{"formula": "HgZnSn2Sb4", "sg": "Ama2", "xc": "DFT-r2SCAN", "total energy with respect to the I-4-ordered phase [meV/atom]": 25.86}
{"formula": "SrLa2Al2Ge4", "sg": "P-1", "case": "P-1 order", "xc": "DFT-r2SCAN", "DOS near EF (about ±0.4 eV) [states/eV per atom]": 0.417, "total energy with respect to the Cm-ordered phase [meV/atom]": -5.276}
{"formula": "stillwellite-type PbBPO5", "case": "+2.4% biaxial strain in the (10-10) plane", "xc": "mBEEF", "median optical transition energy [eV]": 10.28}
{"formula": "Ni3Fe", "sg": "Pmmn", "case": "-2% biaxial strain in the (001) plane", "xc": "DFT-PBEsol", "length of lattice vector a [angstrom]": 3.917, "cell length b [angstrom]": 4.840, "unit-cell parameter c [angstrom]": 4.364, "ρ_calc [g/cm³]": 9.309, "mean nearest-neighbor separation [angstrom]": 2.411, "minimum distance from Ni to its nearest neighbors [angstrom]": 2.405}